r2SCAN on r2SCAN+rVV10 geometries predicts that intact adsorbed Al2Cl6 on hydroxyl-terminated α-Al2O3(0001) at a bridging OH coverage of 15.3 nm⁻² (coverage 0.73 per nm²) (remark: partly dissociated, with a bond stretched by over 18%) has an adsorbate-induced vacuum level shift relative to the adsorbate-free surface of 2.72 eV.
HSE06 on r2SCAN geometries gives an O atom (bonded to 2 In and 2 Zn; 3.64 Å from the defect) (the higher in coupling of 2 such) at an O vacancy with one H 3.2 Å away (charge -1; as H on metal; the missing O was bonded to 1 In, 1 Ga and 1 Zn; the metals nearest to the vacant site are In at 1.7 Å, In at 2.0 Å, In at 2.3 Å, Zn at 2.3 Å and Zn at 3.7 Å) in amorphous mixed oxide of indium, gallium and zinc in the atomic proportions 5:1:6 (remark: such values missed their lab check; a learned potential made the glass; the structure isn't a minimum in HSE06; metals trap two of the electrons, and in HSE06 such forms are almost never as stable as charge +1) a ¹⁷O quadrupole coupling C_Q (eQV_zz/h) of -3.39 MHz.
r2SCAN gives a periodically ordered alloy containing 1 Ca_Mo per 16 Mo lattice sites in Mo (Im-3m) (neutral Mo15Ca cell of symmetry Pm-3m, in tension along [100], other stresses relaxed) an elastic strain energy per atom under a tensile strain of 1% of 1.7 meV per atom, an elastic strain energy per atom under a tensile strain of 2.5% of 10.2 meV per atom, an elastic strain energy per atom under a tensile strain of 5% of 38.5 meV per atom, an elastic strain energy per atom under a tensile strain of 7.5% of 80.8 meV per atom, an elastic strain energy per atom under a tensile strain of 10% of 133.4 meV per atom and an elastic strain energy per atom under a tensile strain of 12.5% of 192.2 meV per atom.
DD-RSH-CAM predicts that Al_Zn in ordered ZnSe0.25S0.75 (P-43m) (an ordered alloy) has a dNN(Al–S) at q = +1 of 2.26 Å and an off-centre displacement of the Al atom at charge +1 of 0.01 Å.
r2SCAN gives Na interstitial at the c-screw threading dislocation of ZnO (P63mc) (Burgers vector [0001], line along [0001], lowest core structure found, one defect per 10.4 Å of line) (remark: this method missed its lab check in Si; the core shifts or is rebuilt, so it depends on the defects' spacing) a defect–dislocation binding energy for q = +1, positive for attraction of 2.01 eV.
harmonic transition-state theory on rev-vdW-DF2 gives the reaction Ni(CH2CHCH2)2* → Ni(CH2CHCH2)(CH2CCH2)* + H* on Ni-terminated δ-Ni2Si(100) (axes b < a < c) precovered with 8.6 SiCl per nm² (1.05 nm² cell) (remark: this method missed its lab check on clean surfaces' barriers; the layer has a lower arrangement that the search missed; the surface itself rearranges; the layer rearranges into a higher form than its reference, and a lower one may exist; the barrier may be too low, as DFT didn't follow the whole path) a log10 of the forward rate constant in s⁻¹ at 200 °C of -37.4, a log10 of the forward rate constant in s⁻¹ at 300 °C of -29.0, a log10 of the forward rate constant in s⁻¹ at 400 °C of -23.1 and a log10 of the probability of reaction per impinging gas molecule at 300 °C, provided the layer does not block it of -41.8.
HSE06+D3(BJ)//r2SCAN+rVV10 predicts that a single Mn adatom on bare GaAs(110) (remark: the same calculation in r2SCAN+rVV10 missed its lab check on metal adatoms) has an adsorption energy relative to the free atom (negative = bound) of -2.088 eV.
r2SCAN+rVV10 predicts that a neutral Te atom on As's site in GaAs(111)B-2×2 free of foreign adsorbates (1.66 nm² cell) (remark: this method missed its lab check; the dopant has lost some of that site's bonds) has an E_seg (atomic layer 5 → adatom-bearing site in layer 1, negative = favorable) of -0.75 eV.
ωB97M-V/SMD//B3LYP-D4 gives Ta–O bond cleavage in TaO(OH)2-OTaO(OH)2 (a cluster model of Ta2O5) by OH⁻ in aqueous solution (6 further explicit waters, etchant at 1 mol/L, hydrolysis) (remark: this method missed its lab check; the metal has fewer neighbors than in many solids, so may react far more easily than its film; the metal may hold too few waters; ωB97M-V's barriers on metals are below measured ones; forms with a further bridge, which can be much lower, were left out) a gas-phase electronic contribution to the activation free energy at 25 °C of 54.3 kJ/mol, an implicit-solvent correction to the activation free energy at 25 °C of 0.6 kJ/mol, a zero-point energy contribution to the Gibbs free energy of activation at 25 °C of 2.9 kJ/mol, a thermal enthalpy contribution to the Gibbs free energy of activation at 25 °C of -2.2 kJ/mol and an entropy correction (-TΔS) to the Gibbs activation energy at 25 °C of 2.8 kJ/mol.
rev-vdW-DF2//r2SCAN+rVV10 predicts that the etch step (*C)2(*CH)CH + Cl(g) → (*C)2(*CH)C• + HCl(g) (Cl• taking H) on diamond(100)-(2×1), with one H on each dimer atom (1.01 nm² cell) (remark: not checked against measurements; the gas has taken charge in one state, which semilocal DFT tends to put too low; without the halogen atom's spin-orbit coupling) has an E_ads before reaction (negative = bound) of -1.04 eV.
r2SCAN predicts that an O atom (bonded to 4 Zn; 2.80 Å from the defect) at an O vacancy (charge +2; the missing O was bonded to 1 Ga and 2 Zn; nearest metals Zn at 1.8 Å, Zn at 1.8 Å, Ga at 2.9 Å, Zn at 3.1 Å and Zn at 3.5 Å) in amorphous GaZnO_x (Ga/Zn = 1/5) (remark: such values missed their lab check; a learned potential made the glass) has a ¹⁷O quadrupole coupling C_Q (eQV_zz/h) of -2.43 MHz and a quadrupolar asymmetry parameter ηQ of 0.70.
PBEsol gives the band of the C-C stretch of CH bonded to two C and Ru (mixed with the bend of CH bonded to two C and Ru; the higher in wavenumber of 2 such; 2 modes per cell) at the reacting site after the step N-H* + RuCp2 → N-Ru(C5H5)* + CpH on β-Si3N4(0001) with 6.0 NH2 and 6.0 NH per nm² (1.5 nm² cell) (remark: such values missed their lab check in r2SCAN+rVV10; the product may have lower forms) a harmonic band position averaged over modes with intensities as weights of 1351 cm^-1.
PBEsol ΔSCF on r2SCAN+rVV10 geometries predicts that a surface Cu atom (bonded to 8 Cu, and to O of the adsorbate; level with the adsorbate-free surface's top heavy atom; one of 4 alike) beside intact adsorbed Mo(CO)6 on adsorbate-free Cu (100) facet (coverage 0.99 per nm²) (remark: its lab check passed, but had no case like this; at best metastable, as a reacted form is lower) has a Cu 2p3/2 core-level binding energy relative to EF (calibrated against one experimental peak) of 932.49 eV and a copper 2p3/2 core-electron binding energy shift (ΔCEBE) from the same level in the substrate of -0.32 eV.
rev-vdW-DF2//r2SCAN+rVV10 predicts that the reaction N2H4 → NH2* + NH2* (dissociative adsorption) on Pd(111) surface, no adsorbates or surface termination groups (1.05 nm² cell) (remark: r2SCAN+rVV10 missed its lab check on barriers; its electronic state is in doubt) has an Ea from the adsorbed state of 0.86 eV, a relative energy of the transition state (zero = separated reactants) of -0.38 eV and an activation energy for the back reaction of 1.59 eV.
harmonic transition-state theory on optB88-vdW//rev-vdW-DF2 predicts that the reaction Rh(Me-amd)(CO)2* → Rh(CO)2* + Me-amd* on Rh(111) precovered with 11.4 Al per nm² (1.57 nm² cell, Me-amd: N,N'-dimethylacetamidinate) (remark: the same calculation in rev-vdW-DF2 missed its lab check on clean surfaces' barriers; the layer has a lower arrangement that the search missed; the surface itself rearranges; the search may have missed a lower arrangement of the layer; no saddle, as the path falls straight to the products; may be too fast, as any rise to the separated fragments isn't counted) has a log10 of the reactive uptake coefficient per gas-surface collision at T = 300 °C of 0.0.
r2SCAN+rVV10 with HSE06 band edges predicts that Au_i in rhombohedral Bi2Te3 (in the growth that favours it most, with chemical potentials relative to the elements of 0 eV for Au) (remark: a lower state may be missing; not checked against measurements) has a defect formation energy at the valence band maximum (q = +1) of 0.38 eV, a defect formation energy at the valence band maximum (q = -1) of 2.01 eV and a defect formation energy with EF halfway between the VBM and CBM of 0.80 eV.
PBEsol predicts that a (110) superlattice of perovskite CaTiO3 and CaZrO3 (1 and 1 cation planes in turn, stress-free, space group P21/c, pseudocubic axes a ≤ b) (remark: not checked against measurements) has a unit cell parameter a of 3.884 Å, a unit cell parameter b of 3.889 Å, a unit-cell dimension c of 3.975 Å, a formula unit volume Vfu of 60.01 Å3, an average inter-octahedral bond angle at the shared anions of 147.8 deg and a largest absolute difference between a cell angle and 90° of 1.6 deg.
transition-state theory on HSE06//r2SCAN+rVV10 with r2SCAN+rVV10's prefactor predicts that a single Nb adatom on monolayer MoSe2 (remark: the same calculation in r2SCAN+rVV10 missed its lab check on barriers) has a hop frequency per pathway in the easiest direction at 25 °C of 210 s⁻¹, a hop frequency per pathway in the easiest direction at 100 °C of 28000 s⁻¹, a hop frequency per pathway in the easiest direction at 250 °C of 7.1e+06 s⁻¹ and a hop frequency per pathway in the easiest direction at 400 °C of 1.5e+08 s⁻¹.
ωB97X-D3(BJ) gives the SiHF2N(CH3)2 + HF → SiF3N(CH3)2 + H2 TS (protolysis, gas phase) (singlet path) a Si···H separation in the bond undergoing cleavage of 1.66 Å, a Mayer bond order of the scissile silicon–hydrogen bond of 0.52, a H···F separation in the bond undergoing cleavage of 1.18 Å, a Mayer bond order of the scissile hydrogen–fluorine bond of 0.38, a forming Si–F bond length of 1.94 Å and a MBO(Si···F) for the bond being formed of 0.55.
TASK on r2SCAN geometries predicts that the F-43m BAs host with selenium incorporated at 1.56% of the arsenic lattice positions (5.7×10²⁰ cm⁻³) (periodic array of neutral dopants, at the undoped r2SCAN lattice, no spin-orbit coupling) (remark: not checked against measurements) has a doped-to-undoped band velocity ratio at the Fermi surface, corrected for supercell band folding of 0.96, a spectral weight of the unfolded band at the Fermi surface of 83 %, a Se contribution to the band at the Fermi level of 5.2 % and a Fermi-surface band character from the original atom on the dopant site, before substitution of 0.9 %.
r2SCAN gives N_O with added H near the a-Al2O3/a-InGaZn4O7 interface (2.2 Å into the amorphous InGaZn4O7 from interface 1) (remark: one site in one model; not checked against measurements) an energy of reaction for passivation, atoms referenced to H2 molecules, Fermi energy at midgap of a-InGaZn4O7 (negative = exothermic) of -1.73 eV.
PBEsol on rescaled r2SCAN geometries gives a freestanding 1.13-nm-thick (11-20)-oriented thin film of MoP (P-6m2) (7 atomic layers, with 5.6 N atoms/nm² adsorbed in an ordered layer on the top face) (remark: functionals differ widely on its moments) a maximum atomic magnetic moment of 0.00 μB.
TASK predicts that an O vacancy near the interface of orthorhombic HfO2(100) on amorphous SiO2 (1.9 Å into the amorphous SiO2 from interface 1, at a site bonded to 2 Si) (remark: one site in one model; a metastable level in HSE06; the defect moves or rebonds away from this site; not converged with the cell's size; the same calculation in HSE06 missed its lab check) has a thermodynamic transition level (+2/+1) with respect to the valence band maximum of orthorhombic HfO2 of 3.85 eV.
LC-ωPBE-D3(BJ)/SMD//B3LYP-D4 gives the aqueous reaction with reactants Si(NH2)3(OSiH3) and H2O2 and products Si(NH2)3(OOH) and SiH3(OH) (undissociated molecules at 1 mol/L in pure water, no explicit solvent) (remark: checked against only a few measurements) a ΔG of reaction (25 °C) of 24.7 kJ/mol.